Crystal & Symmetry & Case & measured & Theory & Result \\
\hline
orthorhombic Ga2 Ir3 Mn2 & Immm, No. 71 & - & - & DFT-r2SCAN & theoretical density 13.98 g/cm3; decomposition energy (negative if stable) 52 meV atom⁻¹; crystal binding energy relative to isolated atoms 5.21 eV atom⁻¹; D(E$_F$) 0.64 per eV per atom \\
monoclinic Ca7 Cu16 Ni1 O32 & P2, No. 3 & - & - & HSEsol & theoretical density 5.31 g/cm3; decomposition energy (negative if stable) 33 meV atom⁻¹ \\
triclinic Cr1 F40 Li1 Ni7 Y7 & P1, No. 1 & - & - & r²SCAN+U & theoretical density 3.91 g/cm3; decomposition energy (negative if stable) 92 meV atom⁻¹ \\
monoclinic Bi5 Te6 & Cm, No. 8 & - & - & r²SCAN+rVV10 & theoretical density 6.79 g/cm3; decomposition energy (negative if stable) 83 meV atom⁻¹; crystal binding energy relative to isolated atoms 2.69 eV atom⁻¹ \\
orthorhombic As3 Bi1 O6 & Pnma, No. 62 & - & - & r²SCAN+rVV10 & theoretical density 5.41 g/cm3; decomposition energy (negative if stable) 42 meV atom⁻¹; crystal binding energy relative to isolated atoms 4.19 eV atom⁻¹ \\
PbV2O7 & Pa-3 & - & - & r²SCAN+U & theoretical density 3.88 g/cm3; decomposition energy (negative if stable) 60 meV atom⁻¹ \\
rhombohedral H6 Ru1 Zn2 & R$\bar{3}$, No. 148 & - & - & DFT-r2SCAN & theoretical density 4.72 g/cm3; decomposition energy (negative if stable) 22 meV atom⁻¹; crystal binding energy relative to isolated atoms 2.63 eV atom⁻¹ \\
trigonal B8 Ca23 O24 Pt1 Sb8 & P3, No. 143 & - & - & r²SCANh & theoretical density 3.62 g/cm3 \\
cubic Na4 O8 Zr3 & P4$_1$32, No. 213 & - & - & DFT-r2SCAN & theoretical density 4.08 g/cm3; decomposition energy (negative if stable) 44 meV atom⁻¹; crystal binding energy relative to isolated atoms 5.89 eV atom⁻¹ \\
tetragonal Nb1 Pd2 & I4/mmm, No. 139 & - & - & DFT-r2SCAN & theoretical density 10.64 g/cm3; decomposition energy (negative if stable) 47 meV atom⁻¹; crystal binding energy relative to isolated atoms 5.27 eV atom⁻¹; D(E$_F$) 0.57 per eV per atom \\
hexagonal Ag2 S4 Sr3 & P6$_3$mc, No. 186 & - & - & r²SCAN+rVV10 & theoretical density 4.59 g/cm3; decomposition energy (negative if stable) 26 meV atom⁻¹; crystal binding energy relative to isolated atoms 4.38 eV atom⁻¹ \\
cubic Ir7 Re1 & Fm$\bar{3}$m, No. 225 & - & - & DFT-r2SCAN & theoretical density 22.37 g/cm3; decomposition energy (negative if stable) 60 meV atom⁻¹; crystal binding energy relative to isolated atoms 7.19 eV atom⁻¹; D(E$_F$) 0.90 per eV per atom \\
orthorhombic Hf1 Ni1 O5 Ti1 & Pnma, No. 62 & - & - & r²SCAN+U & theoretical density 6.19 g/cm3; decomposition energy (negative if stable) 86 meV atom⁻¹ \\
RuTeS & Pmn21 & - & - & r²SCAN+rVV10 & theoretical density 7.58 g/cm3; crystal binding energy relative to isolated atoms 4.56 eV atom⁻¹ \\
monoclinic Dy3 Ge4 Pt7 & C2/m, No. 12 & - & - & DFT-r2SCAN & theoretical density 14.38 g/cm3; decomposition energy (negative if stable) 7 meV atom⁻¹; D(E$_F$) 0.39 per eV per atom \\
Tl3Ga5O12 & P21 & - & - & DFT-r2SCAN & theoretical density 7.59 g/cm3; decomposition energy (negative if stable) 42 meV atom⁻¹; crystal binding energy relative to isolated atoms 4.28 eV atom⁻¹ \\
trigonal Cr1 Si8 Ti2 V1 & P3$_2$21, No. 154 & - & - & DFT-r2SCAN & theoretical density 4.52 g/cm3; decomposition energy (negative if stable) 46 meV atom⁻¹; crystal binding energy relative to isolated atoms 4.97 eV atom⁻¹; D(E$_F$) 0.33 per eV per atom \\
tetragonal Si11 Tc6 W42 & P4mm, No. 99 & - & - & DFT-r2SCAN & theoretical density 15.98 g/cm3; decomposition energy (negative if stable) 30 meV atom⁻¹; crystal binding energy relative to isolated atoms 7.31 eV atom⁻¹; D(E$_F$) 0.28 per eV per atom \\
monoclinic Au10 C12 P1 S1 Zr24 & P2$_1$/m, No. 11 & - & - & DFT-r2SCAN & theoretical density 9.00 g/cm3; decomposition energy (negative if stable) 80 meV atom⁻¹; crystal binding energy relative to isolated atoms 6.45 eV atom⁻¹; D(E$_F$) 0.58 per eV per atom \\
tetragonal iron(III) tantalate & P$\bar{4}$2$_1$m, No. 113 & - & - & DFT-r2SCAN & theoretical density 7.53 g/cm3; decomposition energy (negative if stable) 8 meV atom⁻¹; crystal binding energy relative to isolated atoms 6.50 eV atom⁻¹ \\
triclinic Ag7 Cd1 Ga7 S12 Te4 Zn1 & P1, No. 1 & spin-unpolarized & - & DFT-r2SCAN & theoretical density 5.08 g/cm3; crystal binding energy relative to isolated atoms 3.28 eV atom⁻¹ \\
ReB6O12 & P-1 & - & - & DFT-r2SCAN & theoretical density 3.70 g/cm3; decomposition energy (negative if stable) 111 meV atom⁻¹; crystal binding energy relative to isolated atoms 6.41 eV atom⁻¹ \\
triclinic Al4 B4 Ba1 O14 Pb1 & P$\bar{1}$, No. 2 & - & - & DFT-r2SCAN & theoretical density 3.91 g/cm3; crystal binding energy relative to isolated atoms 6.32 eV atom⁻¹ \\
cubic Ru2 Ti1 V1 & Fm$\bar{3}$m, No. 225 & - & - & DFT-r2SCAN & theoretical density 9.00 g/cm3; decomposition energy (negative if stable) 38 meV atom⁻¹; crystal binding energy relative to isolated atoms 6.03 eV atom⁻¹; D(E$_F$) 0.72 per eV per atom \\
Mg2RhCuSb2 & P-4m2 & - & - & DFT-r2SCAN & theoretical density 6.42 g/cm3; decomposition energy (negative if stable) 1 meV atom⁻¹; crystal binding energy relative to isolated atoms 3.44 eV atom⁻¹; D(E$_F$) 0.36 per eV per atom \\
triclinic O19 Ti10 & P$\bar{1}$, No. 2 & - & O19 Ti10 (phase not stated): cohesive energy = 6.5508 eV per atom (0 K) & DFT-r2SCAN & theoretical density 3.98 g/cm3; decomposition energy (negative if stable) 9 meV atom⁻¹; crystal binding energy relative to isolated atoms 6.77 eV atom⁻¹; D(E$_F$) 0.09 per eV per atom \\
tetragonal Mg3 Pd20 Si6 & I4/mmm, No. 139 & - & - & DFT-r2SCAN & theoretical density 8.77 g/cm3; decomposition energy (negative if stable) 53 meV atom⁻¹; crystal binding energy relative to isolated atoms 4.58 eV atom⁻¹; D(E$_F$) 0.21 per eV per atom \\
hexagonal O3 Sn1 Ti1 & P6$_3$22, No. 182 & - & - & r²SCAN+rVV10 & theoretical density 4.70 g/cm3; decomposition energy (negative if stable) 27 meV atom⁻¹; crystal binding energy relative to isolated atoms 5.97 eV atom⁻¹ \\
Li3Hf9N11 & P2/m & - & - & DFT-r2SCAN & theoretical density 11.57 g/cm3; decomposition energy (negative if stable) 16 meV atom⁻¹; crystal binding energy relative to isolated atoms 6.75 eV atom⁻¹; D(E$_F$) 0.13 per eV per atom \\
monoclinic Ga1 Sn1 Y2 & P2$_1$/m, No. 11 & - & - & DFT-r2SCAN & theoretical density 5.92 g/cm3; decomposition energy (negative if stable) 8 meV atom⁻¹; crystal binding energy relative to isolated atoms 4.41 eV atom⁻¹; D(E$_F$) 0.65 per eV per atom \\
NaScTe2 & R-3m & - & - & r²SCAN+rVV10 & theoretical density 4.72 g/cm3; crystal binding energy relative to isolated atoms 4.00 eV atom⁻¹ \\
trigonal Cu2 P2 Th1 & P$\bar{3}$m1, No. 164 & - & - & DFT-r2SCAN & theoretical density 7.75 g/cm3; decomposition energy (negative if stable) 27 meV atom⁻¹; crystal binding energy relative to isolated atoms 4.98 eV atom⁻¹ \\